First-principles data

SCAN+rVV10 gives orthorhombic MoNi5 (Cmmm, orthorhombic) a calculated band gap of 0.00 eV. HISS predicts that the (11-20) facet of trigonal ordered MgSe0.5Te0.5 (P3m1, trigonal) (8.8 Å thick film) has a calculated smallest direct gap of 3.773 eV.